Calculated properties

(10$\bar{1}$0)-oriented LaAg$_3$Al$_2$ surface [P6/mmm], terminated by half a layer of LaAg, with Al beneath
functional: DFT-r2SCAN
surface energy: 1.23 J/m2